We ran rev-vdW-DF2 on F–P bond scission of PF* to F* + P* over Mo(110) (remark: this method missed its lab check) and found that its intrinsic activation energy of the surface step, from the adsorbed reactant is 0.51 eV.
We ran rev-vdW-DF2 on the reaction BH2OC(CH3)(CHC(CH3)(O))* → BHOC(CH3)(CHC(CH3)(O))* + H* on Ru(10-15) (remark: this method missed its lab check) and found that its intrinsic activation energy of the surface step, from the adsorbed reactant is 0.08 eV and its apparent activation energy relative to the gas-phase reactant is -3.04 eV.
We ran optB88-vdW//rev-vdW-DF2 on the surface reaction BH_ad → B_ad + H_ad on Rh(111) in the presence of 13.9 preadsorbed F per nm² (1.01 nm² surface supercell) (remark: the same calculation in rev-vdW-DF2 missed its lab check on clean surfaces' barriers; an adsorbed state may be short-lived; only an estimate, as no saddle converged) and found that its intrinsic activation energy of the surface step, from the adsorbed reactant is 2.07 eV.